First-principles data

PBEsol run on Cs2RbAlF6 in R-3, on the lattice of Cs2RbRhF6 finished: nearest-neighbor distance averaged over all atoms = 2.215 angstrom, average distance from the Al site to its 6 nearest neighbors = 1.842 angstrom